Simulation summary

| crystal | case | theory | remark | result |
|---|---|---|---|---|
| OH⁻ attack on the germanium model cluster GeH(GeH3)2-H in water with cleavage of the Ge–H bond | no further explicit waters, etchant at 1 mol/L, direct path with no adduct | PBE0-D3(BJ)/SMD//B3LYP-D4 | this method missed its lab check; with so few waters the separated reactants lie too high, so the etchant seems too reactive | G_rel of the reactant complex (RC) at 25 °C, with the infinitely separated reactants set to zero 14.9 kJ/mol; relative Gibbs energy ΔG of the intermediate (bond cleaved, incoming group bound to the central atom, 25 °C, separated reactants as zero) 67.4 kJ/mol; G_rel of the 2nd TS (H transfer, 25 °C, reference: reactants at infinite separation) 66.4 kJ/mol; product-complex free energy at 25 °C, referenced to the free reactants 13.2 kJ/mol |
| wet chemical oxidation of the Si-Si bond in silicon (cluster model SiH2(SiH3)-SiH3) by aqueous ClO⁻ | 1 M etchant, +3 explicit H2O, multi-step oxidation | ωB97M-V/C-PCM//B3LYP-D4 | this method missed its lab check | G_rel of the reactant complex (RC) at 25 °C, with the infinitely separated reactants set to zero 37.3 kJ/mol; G(TS1) − G(separated reactants) for Si–O formation at 25 °C 51.8 kJ/mol; free energy ΔG of the reaction intermediate referenced to infinitely separated reactants (adduct, 25 °C) 44.2 kJ/mol; Gibbs energy of the second transition state relative to the separated reactants (Si-O forms, Si-Si breaks and O-Cl breaks, 25 °C) 59.1 kJ/mol; product-complex free energy at 25 °C, referenced to the free reactants -451.5 kJ/mol |
| Si-Si bond cleavage in SiH2F-SiH3 (a cluster model of silicon) by HF2⁻ in aqueous solution | plus 3 explicit H2O, etchant conc. 1 M, proceeding associatively | LC-ωPBE-D3(BJ)/SMD//B3LYP-D4 | this method missed its lab check | G_rel of the reactant complex (RC) at 25 °C, with the infinitely separated reactants set to zero 25.2 kJ/mol; Gibbs energy change from the separated reactants to the first intermediate (adduct) at 25 °C 10.6 kJ/mol; Gibbs free energy of TS2 (Si–Si bond cleavage) relative to the separated reactants at 25 °C 85.6 kJ/mol; relative Gibbs energy ΔG of INT2 (bond cleaved, incoming group bound to the central atom, 25 °C, separated reactants as zero) 81.1 kJ/mol; relative Gibbs energy of IM3 at 25 °C (bond broken, new group bound to the center, separated reactants = 0) 67.1 kJ/mol; product-complex free energy at 25 °C, referenced to the free reactants -103.6 kJ/mol |
| aqueous cleavage of the Sn-O bond of Sn(CH3)(OH)2-OSn(OH)2CH3 (a cluster model of a tin-oxo resist) by acid hydrolysis with H3O⁺ | reactants plus 3 explicit H2O, etchant conc. 1 M, hydrolysis route | ωB97M-V/SMD//B3LYP-D4 | this method missed its lab check; includes the metal's uptake of water; the metal may hold too few waters; forms with a further bridge, which can be much lower, were left out | G_rel of the reactant complex (RC) at 25 °C, with the infinitely separated reactants set to zero -24.0 kJ/mol; product-complex free energy at 25 °C, referenced to the free reactants -12.7 kJ/mol |
| H2O2-mediated oxidation of the SiGe model compound Ge(SiH3)2(OH)–H at the Ge–H bond in water | extra explicit H2O: 3, etchant: 1 mol/L, mechanism: one-step oxidation | ωB97M-V/SMD//B3LYP-D4 | this method missed its lab check | G_rel of the reactant complex (RC) at 25 °C, with the infinitely separated reactants set to zero 20.4 kJ/mol; product-complex free energy at 25 °C, referenced to the free reactants -362.6 kJ/mol |
| aqueous cleavage of the Si-N bond of Si(OH)3-NHSiH3 (a cluster model of silicon nitride) by acetic acid | plus 3 explicit H2O, etchant conc. 1 M, proceeding associatively | ωB97M-V/SMD//B3LYP-D4 | this method missed its lab check | G_rel of the reactant complex (RC) at 25 °C, with the infinitely separated reactants set to zero 17.1 kJ/mol; G(TS1) − G(separated reactants) for Si–O formation at 25 °C 52.6 kJ/mol; free energy ΔG of the reaction intermediate referenced to infinitely separated reactants (adduct, 25 °C) 18.4 kJ/mol; G_rel(TS2) at 25 °C (Si–N bond rupture, isolated reactants = 0) 33.5 kJ/mol; product-complex free energy at 25 °C, referenced to the free reactants 2.8 kJ/mol |
| aqueous reaction of the OH⁻ ion with Hf(OH)3–OSi(OH)3 (a molecular model of hafnium silicate) to cleave the Hf–O linkage | reactants plus 3 explicit H2O, etchant conc. 1 M, hydrolysis route | r²SCAN-D4/SMD//B3LYP-D4 | this method missed its lab check; includes the metal's uptake of water; the metal may hold too few waters; forms with a further bridge, which can be much lower, were left out | G_rel of the reactant complex (RC) at 25 °C, with the infinitely separated reactants set to zero -87.7 kJ/mol; ΔG‡ (Hf–O cleavage, 25 °C, vs. separated reactants) -41.0 kJ/mol; product-complex free energy at 25 °C, referenced to the free reactants -71.3 kJ/mol |
| hydrolytic cleavage of the silicon–oxygen bond of the SiO2 model compound Si(OSiH3)2(OH)-OSiH3 by H3O⁺ in aqueous acid | plus 3 explicit H2O, etchant conc. 1 M, proceeding associatively | r²SCAN-D4/SMD//B3LYP-D4 | this method missed its lab check; probably too high, as the hydronium must stay beside the bond | G_rel of the reactant complex (RC) at 25 °C, with the infinitely separated reactants set to zero 31.6 kJ/mol; G(TS1) − G(separated reactants) for Si–O formation at 25 °C 85.0 kJ/mol; Gibbs energy change from the separated reactants to the first intermediate (adduct) at 25 °C 81.2 kJ/mol; ΔG(TS3, Si–O cleavage + H transfer) vs. separated reactants at 25 °C 83.5 kJ/mol; product-complex free energy at 25 °C, referenced to the free reactants 50.3 kJ/mol |
| hydrolytic Si–O scission aided by H2SO4(aq) in the Si(CH3)(OH)2-OSiH3 cluster representing a low-k SiCOH dielectric | reactants plus 3 explicit H2O, preformed etchant complex conc. 1 M, associative mechanism | ωB97M-V/C-PCM//B3LYP-D4 | this method missed its lab check | G_rel of the reactant complex (RC) at 25 °C, with the infinitely separated reactants set to zero 18.2 kJ/mol; G(TS1) − G(separated reactants) for Si–O formation at 25 °C 72.3 kJ/mol; Gibbs energy change from the separated reactants to the first intermediate (adduct) at 25 °C 66.0 kJ/mol; G_rel of the 2nd TS (H transfer, 25 °C, reference: reactants at infinite separation) 67.8 kJ/mol; ΔG(separated reactants → adduct Int2) at 25 °C 64.0 kJ/mol; ΔG(TS3, Si–O cleavage + H transfer) vs. separated reactants at 25 °C 73.2 kJ/mol |
| aqueous cleavage of the Si-O bond of Si(OH)-O at a bridgehead of the cage Si(OSiH2O)3SiH (a cluster model of SiO2) by OH⁻ | plus 3 explicit H2O, etchant conc. 1 M, proceeding associatively | ωB97M-V/C-PCM//B3LYP-D4 | this method missed its lab check | G_rel of the reactant complex (RC) at 25 °C, with the infinitely separated reactants set to zero -18.5 kJ/mol; free energy of TS1 with respect to the isolated reactants at 25 °C (Si–O formation with 2 H transfers) 39.1 kJ/mol; free energy ΔG of the reaction intermediate referenced to infinitely separated reactants (adduct, 25 °C) -1.1 kJ/mol; G_rel(TS2) at 25 °C (Si–O bond rupture, isolated reactants = 0) 13.8 kJ/mol; product-complex free energy at 25 °C, referenced to the free reactants -28.7 kJ/mol |
| aqueous-phase reaction Si(GeH3)(SiH3)(OH)-SiH3 + H2O (Si–Si cleavage, SiGe cluster model) | in neat water with 3 additional explicit waters, direct route without adduct formation | ωB97M-V/C-PCM//B3LYP-D4 | this method missed its lab check | G_rel of the reactant complex (RC) at 25 °C, with the infinitely separated reactants set to zero 14.2 kJ/mol; G(TS1) − G(separated reactants) for Si–O formation, Si–Si cleavage and H transfer at 25 °C 120.9 kJ/mol; relative Gibbs energy ΔG of the intermediate (bond cleaved, incoming group bound to the central atom, 25 °C, separated reactants as zero) 103.9 kJ/mol; G_rel of the 2nd TS (H transfer, 25 °C, reference: reactants at infinite separation) 104.9 kJ/mol; product-complex free energy at 25 °C, referenced to the free reactants -73.7 kJ/mol |
| HF-mediated Si–O bond scission in the SiO2 model cluster Si(OSiH3)F2-OSiH3 in water | plus 6 explicit H2O, etchant conc. 1 M, proceeding associatively | ωB97M-V/SMD//B3LYP-D4 | this method missed its lab check | G_rel of the reactant complex (RC) at 25 °C, with the infinitely separated reactants set to zero 35.5 kJ/mol; G(TS1) − G(separated reactants) for Si–F formation at 25 °C 37.3 kJ/mol; Gibbs energy change from the separated reactants to the first intermediate (adduct) at 25 °C 6.9 kJ/mol; ΔG‡(TS2) with respect to the separated reactants for Si–O bond formation at 25 °C 36.7 kJ/mol; ΔG(separated reactants → adduct Int2) at 25 °C 27.0 kJ/mol; Gibbs free energy of TS3 (H transfer) relative to the separated reactants at 25 °C 41.0 kJ/mol |
| Si-Si bond cleavage in SiH(SiH3)(OH)-SiH3 (a cluster model of silicon) by OH⁻ in aqueous solution | plus 3 explicit H2O, etchant conc. 1 M, proceeding associatively | ωB97M-V/C-PCM//B3LYP-D4 | this method missed its lab check | G_rel of the reactant complex (RC) at 25 °C, with the infinitely separated reactants set to zero -18.4 kJ/mol; G(TS1) − G(separated reactants) for Si–O formation at 25 °C 31.3 kJ/mol; Gibbs energy change from the separated reactants to the first intermediate (adduct) at 25 °C 7.7 kJ/mol; Gibbs free energy of TS2 (Si–Si bond cleavage) relative to the separated reactants at 25 °C 7.0 kJ/mol; relative Gibbs energy ΔG of INT2 (bond cleaved, incoming group bound to the central atom, 25 °C, separated reactants as zero) -15.5 kJ/mol; Gibbs free energy of TS3 (H transfer) relative to the separated reactants at 25 °C -8.8 kJ/mol |
| the aqueous cleavage of the Si-F bond of Si(OSiH3)3-F (a cluster model of fluorinated SiO2) by water (helped by NH4⁺) | 3 further explicit waters, etchant at 1 mol/L, associative path | LC-ωPBE-D3(BJ)/SMD//B3LYP-D4 | this method missed its lab check | G_rel of the reactant complex (RC) at 25 °C, with the infinitely separated reactants set to zero 35.6 kJ/mol; G(TS1) − G(separated reactants) for Si–O formation at 25 °C 57.6 kJ/mol; Gibbs energy change from the separated reactants to the first intermediate (adduct) at 25 °C 44.6 kJ/mol; ΔG(separated reactants → adduct Int2) at 25 °C 64.4 kJ/mol; TS3 free energy vs. free reactants (Si-F bond rupture, 25 °C) 80.0 kJ/mol; product-complex free energy at 25 °C, referenced to the free reactants 39.3 kJ/mol |
| breaking of the Al-O bond in a cluster model of Al2O3, AlF2(H2O)-OAl(OH)2(H2O), on reaction with F⁻ in the aqueous phase | 3 added explicit waters, c(etchant) = 1 mol/L, via initial addition of the new group to the metal | PBE0-D3(BJ)/SMD//B3LYP-D4 | this method missed its lab check; includes the metal's uptake of water; the metal may hold too few waters; forms with a further bridge, which can be much lower, were left out | G_rel of the reactant complex (RC) at 25 °C, with the infinitely separated reactants set to zero -20.8 kJ/mol; activation free energy ΔG‡ from the isolated reactants to TS1 at 25 °C (H transfer with formation of the Al-F bond) 13.5 kJ/mol; ΔG of the intermediate vs. separated reactants (bond intact, new ligand other than H2O on the metal, 25 °C) -44.1 kJ/mol; G_rel(TS2) at 25 °C (Al–O bond rupture, isolated reactants = 0) -10.9 kJ/mol; product-complex free energy at 25 °C, referenced to the free reactants -29.7 kJ/mol |
| aqueous cleavage of the Si-N bond of Si(NH2)2-NH in the ring Si(NH2)2NH(SiH2NH) (a cluster model of silicon nitride) by F⁻ | plus 3 explicit H2O, etchant conc. 1 M, proceeding associatively | DLPNO-CCSD(T)/CBS//B3LYP-D4 plus ωB97M-V/SMD solvation | this method missed its lab check | G_rel of the reactant complex (RC) at 25 °C, with the infinitely separated reactants set to zero 36.5 kJ/mol; G(TS1) − G(separated reactants) for Si–F formation at 25 °C 61.9 kJ/mol; Gibbs energy change from the separated reactants to the first intermediate (adduct) at 25 °C 23.0 kJ/mol; G_rel of the 2nd TS (H transfer, 25 °C, reference: reactants at infinite separation) 34.2 kJ/mol; ΔG(separated reactants → adduct Int2) at 25 °C 24.8 kJ/mol; product-complex free energy at 25 °C, referenced to the free reactants -57.0 kJ/mol |
| cleavage of the Si–O bond in Si(CH3)3-OSi(OH)3 (a model cluster for a silylated oxide or low-k dielectric) by aqueous H2F3⁻ | direct mechanism with no adduct intermediate, 3 additional explicit waters, etchant concentration 1 mol/L | ωB97M-V/C-PCM//B3LYP-D4 | this method missed its lab check | G_rel of the reactant complex (RC) at 25 °C, with the infinitely separated reactants set to zero 16.8 kJ/mol; Gibbs energy at 25 °C of the activated complex (formation of Si–F, rupture of Si–O, 2 hydrogen transfers) taking the separated reactants as zero 86.5 kJ/mol; product-complex free energy at 25 °C, referenced to the free reactants 16.5 kJ/mol |
| the aqueous cleavage of the Si-O bond of Si(OH)2-O in the ring Si(OH)2O(SiH2O)2 (a cluster model of strained SiO2) by HF | 3 further explicit waters, etchant at 1 mol/L, associative path | ωB97M-V/C-PCM//B3LYP-D4 | this method missed its lab check | G_rel of the reactant complex (RC) at 25 °C, with the infinitely separated reactants set to zero 22.5 kJ/mol; free energy of TS1 with respect to the isolated reactants at 25 °C (Si–F formation with 2 H transfers) 62.8 kJ/mol; free energy ΔG of the reaction intermediate referenced to infinitely separated reactants (adduct, 25 °C) 55.3 kJ/mol; product-complex free energy at 25 °C, referenced to the free reactants -2.7 kJ/mol |
| H2PO4⁻ attack on a Si(OH)F2-OSiH3 cluster representing SiO2 with Si–O bond rupture in aqueous medium | plus 3 explicit H2O, etchant conc. 1 M, proceeding associatively | r²SCAN-D4/SMD//B3LYP-D4 | this method missed its lab check | G_rel of the reactant complex (RC) at 25 °C, with the infinitely separated reactants set to zero -4.3 kJ/mol; G(TS1) − G(separated reactants) for Si–O formation at 25 °C 4.2 kJ/mol; free energy ΔG of the reaction intermediate referenced to infinitely separated reactants (adduct, 25 °C) -2.7 kJ/mol; relative Gibbs energy of TS2 (Si-O cleavage and H transfer, 25 °C, separated reactants = 0) 26.8 kJ/mol; product-complex free energy at 25 °C, referenced to the free reactants 3.0 kJ/mol |
| the aqueous cleavage of the Ga-N bond of [Ga(OH)3-NH2]⁻ (a cluster model of GaN in an alkali) by HF2⁻ | 3 further explicit waters, etchant at 1 mol/L, a path on which the metal first binds the new group | ωB97M-V/SMD//B3LYP-D4 | this method missed its lab check; continuum solvation is poor at so high a charge; includes the metal's uptake of water; the metal may hold too few waters | G_rel of the reactant complex (RC) at 25 °C, with the infinitely separated reactants set to zero -33.6 kJ/mol; G(TS1) − G(separated reactants) for Ga–F formation at 25 °C -18.5 kJ/mol; ΔG of the intermediate vs. separated reactants (bond intact, new ligand other than H2O on the metal, 25 °C) -47.9 kJ/mol; G_rel(TS2) at 25 °C (Ga–N bond rupture, isolated reactants = 0) -32.0 kJ/mol; product-complex free energy at 25 °C, referenced to the free reactants -36.8 kJ/mol |
| the aqueous cleavage of the Ga-O bond of Ga(OH)2(H2O)-OGa(OH)2(H2O) (a cluster model of Ga2O3) by F⁻ | 3 further explicit waters, etchant at 1 mol/L, a path on which the metal first binds the new group | ωB97M-V/SMD//B3LYP-D4 | this method missed its lab check; includes the metal's uptake of water; the metal may hold too few waters; forms with a further bridge, which can be much lower, were left out | G_rel of the reactant complex (RC) at 25 °C, with the infinitely separated reactants set to zero 0.7 kJ/mol; G(TS1) − G(separated reactants) for Ga–F formation at 25 °C 28.6 kJ/mol; ΔG of the intermediate vs. separated reactants (bond intact, new ligand other than H2O on the metal, 25 °C) -14.8 kJ/mol; G_rel(TS2) at 25 °C (Ga–O bond rupture, isolated reactants = 0) 9.8 kJ/mol; product-complex free energy at 25 °C, referenced to the free reactants -1.6 kJ/mol |
| aqueous cleavage of the Si-O bond of Si(CH2NH2)(OH)2-OSiH3 (a cluster model of a low-k film or a silane's monolayer) by water (helped by H3PO4) | plus 3 explicit H2O, etchant conc. 1 M, proceeding associatively | LC-ωPBE-D3(BJ)/SMD//B3LYP-D4 | this method missed its lab check | G_rel of the reactant complex (RC) at 25 °C, with the infinitely separated reactants set to zero -51.6 kJ/mol; G(TS1) − G(separated reactants) for Si–O formation at 25 °C -13.4 kJ/mol; Gibbs energy change from the separated reactants to the first intermediate (adduct) at 25 °C -16.5 kJ/mol; G_rel of the 2nd TS (H transfer, 25 °C, reference: reactants at infinite separation) -4.6 kJ/mol; ΔG(separated reactants → adduct Int2) at 25 °C -6.8 kJ/mol; ΔG(TS3, Si–O cleavage + H transfer) vs. separated reactants at 25 °C -3.6 kJ/mol |
| reaction in which water breaks the Si-F bond of aqueous Si(OH)2F-F | model with 3 extra explicit waters, reacting associatively in pure water | DLPNO-CCSD(T)/CBS//B3LYP-D4 plus ωB97M-V/SMD solvation | this method missed its lab check | G_rel of the reactant complex (RC) at 25 °C, with the infinitely separated reactants set to zero 8.6 kJ/mol; G(TS1) − G(separated reactants) for Si–O formation at 25 °C 27.6 kJ/mol; Gibbs energy change from the separated reactants to the first intermediate (adduct) at 25 °C 20.3 kJ/mol; G_rel of the 2nd TS (H transfer, 25 °C, reference: reactants at infinite separation) 37.1 kJ/mol; ΔG(separated reactants → adduct Int2) at 25 °C 36.5 kJ/mol; ΔG‡(TS3) relative to separated reactants (Si–F scission + 2 H transfers, 25 °C) 59.9 kJ/mol |
| HF2⁻-mediated Si–N bond breaking in the Si(NH2)2F-NHSiH3 cluster model of silicon nitride in water | plus 6 explicit H2O, etchant conc. 1 M, proceeding associatively | ωB97M-V/C-PCM//B3LYP-D4 | this method missed its lab check | G_rel of the reactant complex (RC) at 25 °C, with the infinitely separated reactants set to zero 38.4 kJ/mol; G(TS1) − G(separated reactants) for Si–F formation at 25 °C 55.1 kJ/mol; Gibbs energy change from the separated reactants to the first intermediate (adduct) at 25 °C -19.0 kJ/mol; ΔG(separated reactants → adduct Int2) at 25 °C 27.2 kJ/mol; Gibbs free energy of TS3 (H transfer) relative to the separated reactants at 25 °C 37.4 kJ/mol; Gibbs free energy change for forming the third intermediate (adduct) from the isolated reactants at 25 °C 14.6 kJ/mol |
| Si-Si bond cleavage in SiF3-SiH3 (a cluster model of silicon) by OH⁻ in aqueous solution | plus 3 explicit H2O, etchant conc. 1 M, proceeding associatively | ωB97M-V/SMD//B3LYP-D4 | this method missed its lab check | G_rel of the reactant complex (RC) at 25 °C, with the infinitely separated reactants set to zero 38.8 kJ/mol; Gibbs energy change from the separated reactants to the first intermediate (adduct) at 25 °C 17.0 kJ/mol; ΔG(separated reactants → adduct Int2) at 25 °C -72.7 kJ/mol; Gibbs energy of the third transition state relative to the separated reactants (Si-Si breaks, 25 °C) -0.3 kJ/mol; relative Gibbs energy of IM3 at 25 °C (bond broken, new group bound to the center, separated reactants = 0) -17.3 kJ/mol; ΔG‡ of TS4 measured from the separated reactants at 25 °C (step with 2 H transfers) -12.9 kJ/mol |
| H3O⁺-assisted Si–O bond cleavage by HF in the low-k organosilicate cluster model Si(CH3)3-OSiH3 in aqueous solution | 3 extra explicit H2O, [preassociated etchant] = 1 M, direct route, no adduct | DLPNO-CCSD(T)/CBS//B3LYP-D4 plus ωB97M-V/SMD solvation | this method missed its lab check | G_rel of the reactant complex (RC) at 25 °C, with the infinitely separated reactants set to zero 25.8 kJ/mol; Gibbs energy at 25 °C of the activated complex (formation of Si–F, rupture of Si–O, 3 hydrogen transfers) taking the separated reactants as zero 87.6 kJ/mol; product-complex free energy at 25 °C, referenced to the free reactants 9.0 kJ/mol |
| F⁻-induced Si–C bond rupture in Si(CH2SiH3)(OH)2-CH2SiH3 (a molecular model of SiC or SiCO) in aqueous media | plus 3 explicit H2O, etchant conc. 1 M, proceeding associatively | ωB97M-V/C-PCM//B3LYP-D4 | this method missed its lab check | G_rel of the reactant complex (RC) at 25 °C, with the infinitely separated reactants set to zero 13.8 kJ/mol; G(TS1) − G(separated reactants) for Si–F formation at 25 °C 54.6 kJ/mol; free energy ΔG of the reaction intermediate referenced to infinitely separated reactants (adduct, 25 °C) 47.9 kJ/mol; Gibbs energy at 25 °C of the second transition state, where the Si–C bond is cleaved and hydrogen is transferred, referenced to infinitely separated reactants 133.0 kJ/mol; product-complex free energy at 25 °C, referenced to the free reactants -56.3 kJ/mol |
| aqueous oxidation of the Si-Si bond of SiH2(OH)-SiH2BH3⁻ (a cluster model of boron-doped silicon) by HO2⁻ | 1 M etchant, +3 explicit H2O, multi-step oxidation | LC-ωPBE-D3(BJ)/SMD//B3LYP-D4 | this method missed its lab check; continuum solvation is poor at so high a charge | G_rel of the reactant complex (RC) at 25 °C, with the infinitely separated reactants set to zero 5.9 kJ/mol; G(TS1) − G(separated reactants) for Si–O formation at 25 °C 38.5 kJ/mol; free energy ΔG of the reaction intermediate referenced to infinitely separated reactants (adduct, 25 °C) 20.9 kJ/mol; second transition-state free energy at 25 °C for silicon–oxygen bond formation with hydrogen transfer and cleavage of the Si–Si and O–O bonds, referenced to infinitely separated reactants 78.3 kJ/mol; product-complex free energy at 25 °C, referenced to the free reactants -513.4 kJ/mol |
| Si-O acid hydrolysis step in wet etching of Ga silicate with aqueous H3O⁺ (cluster model Si(OH)3-OGa(OH)2(H2O)) | plus 3 explicit H2O, etchant conc. 1 M, proceeding associatively | ωB97M-V/C-PCM//B3LYP-D4 | this method missed its lab check; includes the metal's uptake of water; the metal may hold too few waters; forms with a further bridge, which can be much lower, were left out | G_rel of the reactant complex (RC) at 25 °C, with the infinitely separated reactants set to zero -13.7 kJ/mol; Gibbs energy change from the separated reactants to the first intermediate (adduct) at 25 °C 47.8 kJ/mol; G_rel of the 2nd TS (H transfer, 25 °C, reference: reactants at infinite separation) 48.5 kJ/mol; ΔG(separated reactants → adduct Int2) at 25 °C 40.3 kJ/mol; TS3 free energy vs. free reactants (Si-O bond rupture, 25 °C) 41.5 kJ/mol; product-complex free energy at 25 °C, referenced to the free reactants 12.2 kJ/mol |
| the aqueous cleavage of the Si-N bond of Si(NHSiH3)F2-NHSiH3 (a cluster model of silicon nitride) by acid hydrolysis with H3O⁺ | 3 further explicit waters, etchant at 1 mol/L, associative path | ωB97M-V/C-PCM//B3LYP-D4 | this method missed its lab check | G_rel of the reactant complex (RC) at 25 °C, with the infinitely separated reactants set to zero 41.7 kJ/mol; G(TS1) − G(separated reactants) for Si–O formation at 25 °C 53.4 kJ/mol; Gibbs energy change from the separated reactants to the first intermediate (adduct) at 25 °C 22.5 kJ/mol; ΔG(separated reactants → adduct Int2) at 25 °C 32.0 kJ/mol; TS3 free energy vs. free reactants (Si-N bond rupture, 25 °C) 36.0 kJ/mol; product-complex free energy at 25 °C, referenced to the free reactants -47.6 kJ/mol |
| the aqueous cleavage of the Si-C bond of Si(OH)2F-CH2SiH3 (a cluster model of SiC or SiCO) by F⁻ | 3 further explicit waters, etchant at 1 mol/L, associative path | ωB97M-V/C-PCM//B3LYP-D4 | this method missed its lab check | G_rel of the reactant complex (RC) at 25 °C, with the infinitely separated reactants set to zero 9.3 kJ/mol; G(TS1) − G(separated reactants) for Si–F formation at 25 °C 30.0 kJ/mol; free energy ΔG of the reaction intermediate referenced to infinitely separated reactants (adduct, 25 °C) 11.0 kJ/mol; Gibbs energy at 25 °C of the second transition state, where the Si–C bond is cleaved and hydrogen is transferred, referenced to infinitely separated reactants 132.7 kJ/mol; product-complex free energy at 25 °C, referenced to the free reactants -81.2 kJ/mol |
| rupture of the Ga–O bond of Ga(OH)2(H2O)-OGa(OH)2(H2O) (a molecular model of Ga2O3) on attack by acetic acid in water | 3 added explicit waters, c(etchant) = 1 mol/L, via initial addition of the new group to the metal | ωB97M-V/C-PCM//B3LYP-D4 | this method missed its lab check; includes the metal's uptake of water; the metal may hold too few waters; forms with a further bridge, which can be much lower, were left out | G_rel of the reactant complex (RC) at 25 °C, with the infinitely separated reactants set to zero -0.9 kJ/mol; activation free energy ΔG‡ from the isolated reactants to TS1 at 25 °C (H transfer with formation of the Ga-O bond) -2.4 kJ/mol; ΔG of the intermediate vs. separated reactants (bond intact, new ligand other than H2O on the metal, 25 °C) -26.7 kJ/mol; G_rel(TS2) at 25 °C (Ga–O bond rupture, isolated reactants = 0) 13.9 kJ/mol; product-complex free energy at 25 °C, referenced to the free reactants -2.2 kJ/mol |